DFT-r2SCAN gives MnO₆Ti₂Zn in R3 (remark: without scattering by spins) a r2SCAN phonon thermal conductivity in the a direction at room temperature from Boltzmann transport theory of 6.25 W m⁻¹ K⁻¹, a κ_L along b at room temperature (r2SCAN, phonon BTE) of 6.25 W m⁻¹ K⁻¹, a lattice thermal conductivity along the c axis at room temperature (BTE, r2SCAN) of 5.18 W m⁻¹ K⁻¹, an average lattice thermal conductivity κ_L at room temperature without isotope scattering (Boltzmann transport equation, r2SCAN) of 5.93 W m⁻¹ K⁻¹ and a r2SCAN Boltzmann-transport lattice thermal conductivity κ_l along the best-conducting direction at room temperature of 6.25 W m⁻¹ K⁻¹.